hydroxylated HfO2(-111) of the monoclinic phase, with 2.3 terminal and 2.3 bridging OH groups and 2.3 H2O per nm², reaction O-H* + Hf(NMe2)4 → O-Hf(NMe2)3* + HNMe2 (first ligand exchange), 1.31 nm² surface cell
functional: RPBE//r2SCAN+rVV10
remark: r2SCAN+rVV10 missed its lab check on barriers; a barrierless path may exist; the path ends above the lowest product, and the step's own rise may be far lower
overall barrier for reaction and desorption, taken as the largest uphill energy difference from any earlier to any later state: 2.58 eV

gas-phase protolysis Ta((CH3)3CN)(N(CH3)2)3 + (CH3)2NNH2 → Ta(CH3N(CH3)NH)((CH3)3CN)(N(CH3)2)2 + HN(CH3)2
functional: transition-state theory with Eckart tunneling on ωB97M-V//ωB97X-D3(BJ)
remark: this method missed its lab check on rates
log₁₀ of the second-order rate constant (cm³ molecule⁻¹ s⁻¹) in the infinite-pressure limit at 100 °C: -18.9
log₁₀ of the second-order rate constant (cm³ molecule⁻¹ s⁻¹) in the infinite-pressure limit at 200 °C: -18.5
log₁₀ of the second-order rate constant (cm³ molecule⁻¹ s⁻¹) in the infinite-pressure limit at 300 °C: -18.2
log₁₀ of the second-order rate constant (cm³ molecule⁻¹ s⁻¹) in the infinite-pressure limit at 400 °C: -17.9

H2O2* → OOH* + H* on Ir(111) precovered with 7.8 CO/nm², 1.03 nm² surface supercell
functional: r2SCAN+rVV10//rev-vdW-DF2
remark: the same calculation in rev-vdW-DF2 missed its lab check on clean surfaces' barriers; the layer rearranges into a higher form than its reference, and a lower one may exist; it binds differently on the clean surface
change in apparent activation energy relative to the clean surface, both measured from the gas phase: 0.24 eV

c-boron nitride, Zn at the B position, charge 0, spin 1/2, about C3v symmetry, nucleus: B with 4 N at 1.56 to 1.57 Å, 2.78 Å from the atom with the most spin, mean of 3 alike
functional: r2SCAN on HSE06 geometries
remark: in a test radical the isotropic part was over 25% off the all-electron value
a_iso(¹¹B): -4.20 MHz
A_dip(¹¹B) (A∥ = A_iso + 2A_dip): 0.44 MHz

α-quartz SiO2, C substitutional on O paired with a K interstitial (C_O–K_i), M_tot = 1 μ_B at q = 0, M_tot = 0 μ_B at q = -1
functional: r2SCAN + one-dimensional multiphonon theory with HSE06 coupling
remark: other routes probably dominate; such values missed their lab check badly, and real capture can be far faster
direct NMP electron capture cross section, 300 K, charge state 0: 1.2e-22 cm²

gaseous SnCl4(thf), name: tetrachloro(tetrahydrofuran)tin
functional: G0W0@ωB97X-D3(BJ)//ωB97X-D3(BJ)
remark: not checked against measurements
binding energy of occupied level 2 counted down from the HOMO, degenerate levels counted once: 11.3 eV
binding energy of occupied level 3 counted down from the HOMO, degenerate levels counted once: 11.6 eV
binding energy of occupied level 4 counted down from the HOMO, degenerate levels counted once: 12.0 eV
binding energy of occupied level 5 counted down from the HOMO, degenerate levels counted once: 12.1 eV
binding energy of occupied level 6 counted down from the HOMO, degenerate levels counted once: 12.5 eV
binding energy of occupied level 7 counted down from the HOMO, degenerate levels counted once: 13.1 eV

SiCl4 adsorbed on the silicon-terminated (112) face of tetragonal MoSi2 already covered with 19.4 molybdenum atoms per square nanometer, 1.24 nm² surface supercell
functional: rev-vdW-DF2
remark: this method missed its lab check on clean surfaces; an adsorbed state may be short-lived; it may split as it lands; it binds differently on the clean surface
change in adsorption energy relative to the clean surface (positive = weaker binding): -0.62 eV

Si(OSiH3)(OH)2-CH3 + H2O reaction (aqueous, NH3-assisted, Si-C cleavage, low-k OSG cluster model), microsolvated by 3 extra waters, 1 mol/L etchant, associative route
functional: ωB97M-V/SMD//B3LYP-D4
remark: this method missed its lab check
reactant complex (RC) electronic energy relative to infinitely separated reactants: -43.7 kJ mol⁻¹
electronic energy of the first transition structure (Si–O formation accompanied by H transfer) measured from the reactants at infinite separation: 4.7 kJ mol⁻¹
ΔE_elec of the intermediate (adduct) vs. separated reactants: -16.5 kJ mol⁻¹
electronic energy ΔEel of the second TS (H transfer with rupture of the Si–C bond) referenced to the infinitely separated reactants: 96.9 kJ mol⁻¹
electronic energy of the product complex relative to the isolated reactants: -125.3 kJ mol⁻¹

interstitial C near the interface of nitrided SiO2 on the polar faces of 4H-SiC, 0.4 Å into the 4H-SiC from interface 1, the Si face, (0001), of 4H-SiC against nitrided SiO2, bonded to 4 Si at charge +2, bonded to 4 Si at charge -2
functional: HSE06
remark: one site in one model; the defect moves or rebonds away from this site
net spin polarization N↑ − N↓ in charge state -2: 0.00 Bohr magnetons
shortest bond distance from the C atom, to a neighbouring Si, charge state -2: 1.851 angstrom
atomic charge of C in the intrinsic atomic orbital basis, charge state -2: -1.06 e

zincite (ZnO), Ga substitutional on Zn paired with the O vacancy (Ga_Zn–V_O), spin magnetic moments of 0 and 1 μB in charge states +3 and +2, respectively, metastable in charge state +2
functional: HISS
remark: one charge is never the lowest (negative U); the pair isn't bound at some charges; from an extrapolated curve; such values missed their lab check
structural relaxation energy of the q = +2 state from the atomic positions of the q = +3 state: 1.09 eV
Huang–Rhys factor in charge state +2, starting from the geometry of charge state +3: 55

bare rutile SnO2(110), ligand transfer O* + TiF4 → O-TiF3* + F*, which hands F to a top Sn atom (originally bonded to 5 O), 1.29 nm² cell
functional: rev-vdW-DF2//r2SCAN+rVV10
remark: not checked against measurements; sensitive to the slab's thickness
reactant adsorption energy before reaction (negative means binding): -1.70 eV
reaction energy with the separated reactants as the zero of energy: -1.57 eV

a-WO3, reaction W-O + H2 → W-H + H-O of one molecule with one W-O bond, reaction at the bond whose TS lies lowest of those examined
functional: r2SCAN on r2SCAN+rVV10 geometries
remark: barely checked against measurements; a learned potential made the glass; its cells are open ones, with large voids; probably about 0.2 eV too low, to judge by coupled cluster on molecules; the search is unsure in glasses with a metal; reducing the cations instead may be far more favourable; the attacked bond doesn't fully break
barrier height from the molecule's lowest-energy configuration adjacent to the bond: 1.42 eV

TiN(111) surface with a complete O layer in place of the next N layer and H on a third of the O atoms, band of the antisymmetric Ti-O stretch of O bonded to Mo and three Ti (one mode per cell) at the reacting site after the step O-H* + MoO2Cl2 → O-MoO2Cl* + HCl, 0.9 nm² supercell
functional: PBEsol
remark: such values missed their lab check in r2SCAN+rVV10; an idealized termination; the product may have lower forms
harmonic frequency: 383 cm⁻¹

NiCl2* on Al/Ni-terminated NiAl(110) precovered with 3.2 CH3CH(CH2)CH3/nm², 0.94 nm² surface supercell
functional: rev-vdW-DF2
remark: this method missed its lab check on clean surfaces; it may split as it lands
surface binding energy of the adsorbate, Eb (negative if bound): -3.11 eV
change in adsorption energy relative to the clean surface (positive = weaker binding): -0.02 eV

elementary step SiH2Cl2* → SiHCl2* + H* on the Si termination of TaSi2(10-12) at 9.2 nm⁻² Cl precoverage, 1.53 nm² surface supercell
functional: harmonic transition-state theory on RPBE//rev-vdW-DF2
remark: the surface itself rearranges; the layer rearranges into a lower form than its reference; it may split as it lands; the layer has a lower arrangement that the search missed; the barrier may be too high, as the path starts above the reactants' lowest state; counts from the reactant's rearranged layer; the top may be too high, as its layer is in a higher form than the reactant's; may include a further rebuilding of the surface; the layer is metastable; the reactant is unbound in this method, so this means little
log10 kf(200 °C) in s⁻¹: -22.8
log10 kf(300 °C) in s⁻¹: -16.8
log10 kf(400 °C) in s⁻¹: -12.5

BaTiO3/BaZrO3 superlattice (perovskite structure, (001) orientation), 1 and 1 cation planes in turn, stress-free, space group Amm2, pseudocubic axes a ≤ b
functional: r2SCAN+rVV10
remark: not checked against measurements; the cell is polar, so this may be a frozen ferroelectric's response
ionic contribution to the polarization based on formal charges: 18.6 μC/cm2